Simulation summary

GFN1-xTB (tight binding) predicts that hexagonal diamond Sn in P63/mmc (-1% biaxial strain in the (11-20) plane) has an E_strain of 2.014 meV/atom and a ⟨σ_∥⟩ (tension positive) of -0.902 GPa.
PBE gives In2GaP3 in P3m1 (-1% biaxial strain in the (0001) plane) an ε_⊥ (normal to the (0001) plane) of 0.538 %.
HSE06 gives orthorhombic ordered SnZr0.5Ti0.5O3 in Pmm2 (uniaxial strain ∥ [010]: +3%) a calculated VBM–CBM gap of 2.3 eV.
PBEsol gives trigonal MgZn5O6 in P3m1 (+1% equibiaxial strain in (0001)) a lattice parameter a of 3.279 angstrom, a cell parameter along the c axis of 15.43 angstrom, a D_calc of 5.169 g cm⁻³, a mean nearest-neighbor separation of 1.981 angstrom, a min. Mg–1NN distance of 1.971 angstrom and a longest center-to-vertex distance in the Mg coordination polyhedron of 1.989 angstrom.
PBE predicts that rhombohedral Ba3CaMg2B3O9F3 in R3 has a D_calc of 4.007 g cm⁻³, a mean nearest-neighbor separation of 1.774 angstrom, a lattice parameter a of 9.129 angstrom, a cell parameter along the c axis of 12.65 angstrom and an average nearest-neighbor distance at the 3-coordinate Ca site of 2.229 angstrom.
GLLB-SC predicts that tetragonal ordered Ba0.5Sr0.5HfO3 in P4/mmm (-1% equibiaxial strain in (100)) has a calculated VBM–CBM gap of 6.7 eV.
PBE+D3 predicts that LuGaAl2O6 in R3 (+1.2% biaxial strain in the (10-10) plane) (remark: doubtful) has a harmonic mean of the directional hole effective masses of 2.916 m0.
PBE predicts that rhombohedral ordered SnSe0.75Te0.25 in R-3m has a volume of 29 Å3/atom.
MACE-MPA-0 (machine-learned potential) gives Fe3WSb4 in P2/m a volume of 19 Å3/atom.
PET-OMat-S (machine-learned potential) predicts that tetragonal HfAlC2 in P4/mmm has a heat of formation of -0.1 eV per atom.
revTPSS predicts that orthorhombic GeTiO2Se in Pmm2 has a volume of 16 Å3/atom.
PBE+D3(BJ) predicts that trigonal Li6CdIn5 in P3m1 (remark: doubtful: it includes the strain energy of another functional's geometry) has a heat of formation of -0.3 eV per atom.
MACE-MPA-0 (machine-learned potential) gives GaAlNP in Pmm2 a volume of 15 Å3/atom.
r2SCAN gives trigonal HgZn2S3 in P3m1 (biaxially strained by +1% in the (0001) plane, cell otherwise fixed) a calculated VBM–CBM gap of 0.8 eV.
PBEsol gives hexagonal Th5Sb3 in P6_3/mcm (pressurized to 2 GPa) an electronic density of states near the Fermi level (within about 0.4 eV) of 1.091 states/eV per atom.
HSE06 predicts that orthorhombic ordered Si0.75Ge0.25O2 in Cmmm has a calculated smallest valence-to-conduction band gap at the same k-point of 5.979 eV.
LDA gives gallium-I (uniaxial strain ∥ [010]: -1%) an electronic density of states near the Fermi level (within about 0.2 eV) of 0.224 states/eV per atom, a mean Fermi velocity ⟨v_F⟩ of 7.924 10⁵ m/s, an E_strain of 0.792 meV/atom and a uniaxial stress (tension positive) of -1.092 GPa.
PBE gives rhombohedral ordered Na0.5Li0.5TaO3 in R3 (-2% equibiaxial strain in (10-10)) a calculated VBM–CBM gap of 3.3 eV.
r2SCAN gives a sheet of V2O5 a calculated VBM–CBM gap of 1.8 eV.
PBEsol gives cubic Ni2RhCo in Fm-3m an electronic density of states near the Fermi level (within about 0.2 eV) of 1.749 states/eV per atom, a mean Fermi velocity ⟨v_F⟩ of 1.804 10⁵ m/s, a spin polarisation of the electronic states near the Fermi level of -56.18 % and a maximum atom-resolved spin moment of 1.843 Bohr magnetons.
PET-OMat-S (machine-learned potential) predicts that trigonal ordered Hg0.5Zn0.5S in P3m1 (remark: without LO-TO splitting) has a highest phonon wavenumber at q = 0 (without LO–TO splitting) of 308 cm⁻¹.
GLLB-SC gives zinc-blende hafnium carbide (uniaxial strain ∥ [001]: +1.5%) a harmonic mean of the directional hole effective masses of 0.773 m0.
HSE06@PBE gives monoclinic Ga3Al2BN6 in Cm (pressurized to 2 GPa) a calculated smallest valence-to-conduction band gap at the same k-point of 4.459 eV.
PBEsol+SOC predicts that rock-salt indium nitride has an electronic density of states near the Fermi level (within about 0.2 eV) of 0.009 states/eV per atom.
Tersoff (force field) predicts that zinc-blende GaAs in F-43m has a theoretical Vickers hardness (H_v, empirical model) of 5.831 GPa, a longitudinal sound velocity v_l (polycrystalline) of 4.848 km s⁻¹, a transverse wave speed c_T in a polycrystalline solid of 2.694 km s⁻¹ and a Debye temperature Θ_D from the average sound velocity of 316.1 K. When GaAs (F-43m) is measured, the Knoop hardness is 750 kgf/mm², or 7.35 GPa (50 g load), the longitudinal speed of sound is 5.2 km/s (cubic), the transverse speed of sound is 3.35 km/s (300 K) and the Debye temperature is 344 K (zincblende, 300 K).
PBE predicts that trigonal Au2Cu in P-3m1 (-0.75% equibiaxial strain in (0001)) has a lattice parameter a of 2.872 angstrom, a cell parameter along the c axis of 6.753 angstrom, a D_calc of 15.75 g cm⁻³, a mean nearest-neighbor separation of 2.691 angstrom, a min. Au–1NN distance of 2.691 angstrom and a longest center-to-vertex distance in the Au coordination polyhedron of 3.012 angstrom.
PBEsol predicts that rhombohedral ordered AgTa0.5Nb0.5O3 in R3 (-2% equibiaxial strain in (0001)) has a lattice parameter a of 5.366 angstrom, a cell parameter along the c axis of 14.15 angstrom, a D_calc of 8.270 g cm⁻³, a mean nearest-neighbor separation of 2.020 angstrom, a min. Ta–1NN distance of 1.955 angstrom and a longest center-to-vertex distance in the Ta coordination polyhedron of 2.022 angstrom.
PET-MAD-S 1.6 (machine-learned potential) gives monoclinic ordered TiSi0.5Ge0.5 in C2/m (biaxially strained by +2% in the (001) plane, cell otherwise fixed) (remark: without LO-TO splitting) a highest phonon wavenumber at q = 0 (without LO–TO splitting) of 320 cm⁻¹.
PBE predicts that InAlTe3 in P63/mmc (at 2 GPa) has a volume of 31 Å3/atom.
PBEsol gives Sn3Sb2 in Pn-3m (on the lattice of Zn3Sb2) (remark: doubtful: the k-mesh, or the interpolation on it, may be too coarse) an electronic density of states near the Fermi level (within about 0.2 eV) of 0.506 states/eV per atom.
PBEsol gives rhombohedral Ti2Ni2AlSb in R3m (+1.6% equibiaxial strain in (0001)) an E_strain of 6.313 meV/atom and a ⟨σ_∥⟩ (tension positive) of 4.117 GPa.
B3LYP predicts that tetragonal aluminum niobate in P-4m2 has a calculated VBM–CBM gap of 3.8 eV.